First-principles data

At the ωB97M-V/SMD//B3LYP-D4 with no outer waters and a literature proton hydration energy level, H⁺ release from [Co(C$_{2}$HO$_{4}$)(H$_{2}$O)$_{5}$]²⁺ yielding [Co(C$_{2}$O$_{4}$)(H$_{2}$O)$_{4}$]⁺ + H$_{2}$O in water (ligand, in any protonation state: oxalate) (remark: this method missed its lab check; the method's mean absolute error on like measurements is 4.1 log units) shows a pKa at 25 °C of -13.4 and a standard Gibbs energy of reaction at 25 °C of -76.2 kJ/mol. At the HSE06 ΔSCF on r²SCAN geometries level, a Sr$_{\mathrm{Zr}}$-Si$_{\mathrm{Zr}}$ pair in monoclinic ZrO$_{2}$ (charge -2, atom: Sr with 7 O at 2.26 to 2.53 Å, part of the defect) (remark: such values missed their lab check, which had only other elements) shows a core-level Sr 3d binding-energy shift (relative to Sr on Zr's site at charge -2) of 0.45 eV. At the r²SCAN+rVV10 level, Y- and W-codoped o-Hf$_{0.5}$Zr$_{0.5}$O$_{2}$ (Pca2₁), Y at 12.5% and W at 6.25% of the cation sublattice (σ = 0, one Hf$_{13}$Zr$_{13}$Y$_{4}$W$_{2}$O$_{64}$ SQS supercell, coherent polarization reversal with polar/spacer layer exchange) (remark: not checked against measurements) shows a switching barrier of 28.2 meV per formula unit, an energy of the reversed state relative to the start, with the dopants left in place of 4.4 meV per formula unit and a spontaneous polarization (half the charge switched along c) of 47.6 μC/cm². At the r²SCAN level, Ar$_{\mathrm{i}}$ diffusion in orthorhombic IrSi (Pnma) (kick-out of Si by Ar, highest saddle for diffusion along [010], Ar coordinated by 3 Ir and 4 Si, host Si atoms displaced from their lattice sites) shows a vibrational energy ħω of Ar in the fixed host (lower of two modes across the path) of 29 meV and a vibrational energy ħω of Ar in the fixed host (higher of two modes across the path) of 39 meV. At the rev-vdW-DF2//r²SCAN+rVV10 level, the reaction O-H* + O-InMe2* → (O)2InMe* + CH4 (later ligand exchange; following O-H* + InMe3 → O-InMe2* + CH4; the grafted In is bonded to one O and one OH of the surface) on Si(100)-(2×1), with one OH and one H on each dimer, and every OH on the same side of the row (1.18 nm² cell) (remark: not checked against measurements) shows a reaction energy (to the separated products) of -0.01 eV, a reaction energy (to the adsorbed products, before desorption) of -0.18 eV and a desorption energy of the gaseous product of 0.16 eV. According to transition-state theory with Eckart tunneling on PBE0-D3(BJ)//ωB97X-D3(BJ), the protolytic elimination of HF from Nb(OH)2F3 + H2O to form Nb(OH)3F2 in the gas phase (remark: the same calculation in ωB97M-V missed its lab check on rates; a lower saddle may exist) has a log10 of the rate constant in cm³ molecule⁻¹ s⁻¹ (100 °C, high-pressure limit) of -15.3, a log10 of the rate constant in cm³ molecule⁻¹ s⁻¹ (200 °C, high-pressure limit) of -14.9, a log10 of the rate constant in cm³ molecule⁻¹ s⁻¹ (300 °C, high-pressure limit) of -14.6 and a log10 of the rate constant in cm³ molecule⁻¹ s⁻¹ (400 °C, high-pressure limit) of -14.4. At the r²SCAN level, Ru on a Ni site at the Σ7 (321)[$\bar{1}$11] symmetric tilt grain boundary of CsCl-structured NiAl (solute at the Ni site with the most free volume, 1 atom per 0.92 nm²) (remark: not checked against measurements) shows a segregation energy from a substitutional site in bulk NiAl (negative if bound) of -0.16 eV. At the HSE06+D3(BJ) level, interstitial hydrogen near the interface between amorphous Al$_{2}$O$_{3}$ and monolayer MoS$_{2}$ (0.4 Å from interface 1 on the monolayer MoS$_{2}$ side, q = +1: bonded to 1 O, q = -1: bonded to 1 S) (remark: one site in one model; one charge is only metastable; includes a wider rearrangement of the stack; its depth differs with its charge; this method missed its lab check) shows a transition level above valence band of monolayer MoS2 (+1/0) of 3.94 eV, a transition level below conduction band of monolayer MoS2 (+1/0) of -1.82 eV, a transition level above valence band of amorphous Al2O3 (+1/0) of 4.47 eV and a transition level below conduction band of amorphous Al2O3 (+1/0) of 0.96 eV.